substitutional B at the Ni site 4.0 Å below the Ni/Si-terminated NiSi(111) surface, indices refer to a cell with b < a < c by rev-vdW-DF2 (remark: this method missed its lab check on pure metals) → E<sub>sub</sub> (B from BH<sub>3</sub>(g) − 3/2 H<sub>2</sub>(g), Ni to FM bulk Ni) 1.45 eV
Ru substituting for one Co atom at a depth of 4.1 Å in Al/Co-terminated CoAl(110) by rev-vdW-DF2 (remark: this method missed its lab check on pure metals) → Ru-on-Co substitutional formation energy E<sub>form</sub> with chemical potentials from the elemental solids (Co ferromagnetic) -0.07 eV
Ru(10-10) slab with a single P-for-Ru substitution at 3.0 Å depth by r2SCAN+rVV10 on rescaled rev-vdW-DF2 geometries (remark: the same calculation in rev-vdW-DF2 missed its lab check on pure metals) → substitutional impurity formation energy (μ_P set by gaseous PH<sub>3</sub> minus 3/2 H<sub>2</sub>, μ_Ru by bulk solid Ru) 0.66 eV, segregation energy relative to the equivalent site 4.6 Å below the surface (negative if this site is favored) 0.20 eV
Mo-substituted tetragonal WSi<sub>2</sub>(112) (Si-terminated, one Si → Mo, site depth 4.4 Å) by rev-vdW-DF2 (remark: this method missed its lab check on pure metals) → E<sub>sub</sub> (Mo replacing Si, solid Mo and Si as references) 2.05 eV
S substituting for one Si atom at a depth of 4.6 Å in Si-terminated NiSi<sub>2</sub>(111) by BEEF-vdW on rescaled rev-vdW-DF2 geometries (remark: the same calculation in rev-vdW-DF2 missed its lab check on pure metals) → formation energy of substitutional S on the Si site relative to H<sub>2</sub>S(g) − H<sub>2</sub>(g) and Si(s) 1.31 eV
substitutional Ru at the Co site 3.8 Å below the Co/Si-terminated CoSi<sub>2</sub>(110) surface by BEEF-vdW on rescaled rev-vdW-DF2 geometries (remark: the same calculation in rev-vdW-DF2 missed its lab check on pure metals) → Ru-on-Co substitutional formation energy E<sub>form</sub> with chemical potentials from the elemental solids (Co ferromagnetic) 0.77 eV
In_Si in Mo<sub>3</sub>Si(110) (Si-terminated, top-plane site) by RPBE on rescaled rev-vdW-DF2 geometries (remark: the same calculation in rev-vdW-DF2 missed its lab check on pure metals) → substitutional impurity formation energy (μ_In set by gaseous InH<sub>3</sub> minus 3/2 H<sub>2</sub>, μ_Si by bulk solid Si) -0.89 eV, segregation energy relative to the equivalent site 3.2 Å below the surface (negative if this site is favored) -1.37 eV
Sb substituting for one Al atom at a depth of 5.8 Å in Al-terminated RuAl(100) by r2SCAN+rVV10 on rescaled rev-vdW-DF2 geometries (remark: the same calculation in rev-vdW-DF2 missed its lab check on pure metals) → substitutional impurity formation energy (μ_Sb set by gaseous SbH<sub>3</sub> minus 3/2 H<sub>2</sub>, μ_Al by bulk solid Al) -0.40 eV
P in place of one Si atom in the top plane of the Si-terminated C49-TiSi2(021) surface, axes a < c < b by r2SCAN+rVV10 on rescaled rev-vdW-DF2 geometries (remark: the same calculation in rev-vdW-DF2 missed its lab check on pure metals; the real surface would probably be partly covered by its own adatoms) → substitutional impurity formation energy (μ_P set by gaseous PH<sub>3</sub> minus 3/2 H<sub>2</sub>, μ_Si by bulk solid Si) -1.33 eV, segregation energy relative to the equivalent site 5.4 Å below the surface (negative if this site is favored) -0.88 eV
Rh(110) slab with a single As-for-Rh substitution at 1.2 Å depth, off-site relaxation of As by RPBE on rescaled rev-vdW-DF2 geometries (remark: the same calculation in rev-vdW-DF2 missed its lab check on pure metals) → substitutional impurity formation energy (μ_As set by gaseous AsH<sub>3</sub> minus 3/2 H<sub>2</sub>, μ_Rh by bulk solid Rh) -1.54 eV, segregation energy relative to the equivalent site 5.2 Å below the surface (negative if this site is favored) -1.03 eV
Zr on Ru's site in amorphous Ru50Ta50, mean over sites by RPBE on r2SCAN geometries (remark: not checked against measurements; a learned potential made the glass; only 2 sites gave a value) → site-substitution energy against elemental bulk Zr and Ru 0.70 eV
one sulfur atom incorporated on the platinum sublattice of PtSi at 4.0 Å below the silicon-terminated (011) face, indices refer to a cell with b < a < c by RPBE on rescaled rev-vdW-DF2 geometries (remark: the same calculation in rev-vdW-DF2 missed its lab check on pure metals) → formation energy of substitutional S on the Pt site relative to H<sub>2</sub>S(g) − H<sub>2</sub>(g) and Pt(s) 3.32 eV
F in place of one Al atom 5.5 Å below the Al-terminated γ-TiAl(110) surface, indices of the four-atom cell, F relaxes off the site by r2SCAN+rVV10 on rescaled rev-vdW-DF2 geometries (remark: the same calculation in rev-vdW-DF2 missed its lab check on pure metals; the slab may have a lower magnetic state) → E<sub>sub</sub> (F from HF(g) − ½H<sub>2</sub>(g), Al to Al(s)) 1.75 eV
substitutional P at the Mo site 2.3 Å below the Mo/Si-terminated (110) surface of tetragonal MoSi<sub>2</sub>, off-site relaxation of P by r2SCAN+rVV10 on rescaled rev-vdW-DF2 geometries (remark: the same calculation in rev-vdW-DF2 missed its lab check on pure metals; metastable, as a structure with a displaced host atom lies lower) → substitutional impurity formation energy (μ_P set by gaseous PH<sub>3</sub> minus 3/2 H<sub>2</sub>, μ_Mo by bulk solid Mo) 3.92 eV, segregation energy relative to the equivalent site 4.6 Å below the surface (negative if this site is favored) -1.11 eV
substitutional I at the Al site 4.2 Å below the Al/Ni-terminated NiAl(110) surface by BEEF-vdW on rescaled rev-vdW-DF2 geometries (remark: the same calculation in rev-vdW-DF2 missed its lab check on pure metals) → E<sub>sub</sub> (I from HI(g) − ½H<sub>2</sub>(g), Al to Al(s)) 4.69 eV
Mo substituting for one Ir atom at a depth of 4.4 Å in Al/Ir-terminated IrAl(110) by BEEF-vdW on rescaled rev-vdW-DF2 geometries (remark: the same calculation in rev-vdW-DF2 missed its lab check on pure metals) → E<sub>sub</sub> (Mo replacing Ir, solid Mo and Ir as references) 2.10 eV
Mo(110) slab with a single Sn-for-Mo substitution at 4.4 Å depth by r2SCAN+rVV10 on rescaled rev-vdW-DF2 geometries (remark: the same calculation in rev-vdW-DF2 missed its lab check on pure metals) → E<sub>f</sub>(Sn_Mo) with μ_Sn from solid α-Sn and μ_Mo from solid Mo 0.55 eV
one tantalum atom incorporated on the titanium sublattice of Al<sub>3</sub>Ti at 1.3 Å below the aluminum-terminated (110) face by BEEF-vdW on rescaled rev-vdW-DF2 geometries (remark: the same calculation in rev-vdW-DF2 missed its lab check on pure metals) → E<sub>sub</sub> (Ta replacing Ti, solid Ta and Ti as references) 0.19 eV, segregation energy relative to the equivalent site 4.0 Å below the surface (negative if this site is favored) -0.04 eV
substitutional Sn on the Ta site in amorphous Ru<sub>50</sub>Ta<sub>50</sub>, averaged over the different sites by RPBE on r2SCAN geometries (remark: not checked against measurements; a learned potential made the glass; only 2 sites gave a value) → site-substitution energy against elemental bulk Sn and Ta 0.57 eV
Mg in place of one Co atom 4.3 Å below the Co/Si-terminated CoSi(100) surface by BEEF-vdW on rescaled rev-vdW-DF2 geometries (remark: the same calculation in rev-vdW-DF2 missed its lab check on pure metals; the clean slab may be magnetic) → Mg-on-Co substitutional formation energy E<sub>form</sub> with chemical potentials from the elemental solids (Co ferromagnetic) 2.28 eV
C in place of one N atom 4.8 Å below the N-terminated ε-TaN(10-11) surface by BEEF-vdW on rescaled rev-vdW-DF2 geometries (remark: the same calculation in rev-vdW-DF2 missed its lab check on pure metals; run without spin, though it may be magnetic) → substitution energy (C taken from gaseous CH4 minus 2 H2, N returned to gaseous NH3 minus 3/2 H2) 1.71 eV
one Si dopant at a first-layer W lattice site of the W(100) slab by r2SCAN+rVV10 on rescaled rev-vdW-DF2 geometries (remark: the same calculation in rev-vdW-DF2 missed its lab check on pure metals) → E<sub>sub</sub> (Si replacing W, solid Si and W as references) -1.68 eV, segregation energy relative to the equivalent site 4.6 Å below the surface (negative if this site is favored) -2.59 eV
one Mg dopant at a first-layer Ir lattice site of the Ir(111) slab by rev-vdW-DF2 (remark: this method missed its lab check on pure metals) → E<sub>sub</sub> (Mg replacing Ir, solid Mg and Ir as references) -1.50 eV, segregation energy relative to the equivalent site 4.4 Å below the surface (negative if this site is favored) -1.01 eV
B on Ta's site in amorphous Ta36Si14N50, mean over sites by RPBE on r2SCAN geometries (remark: not checked against measurements; a learned potential made the glass; only 1 site gave a value) → site-substitution energy against elemental bulk B and Ta 1.21 eV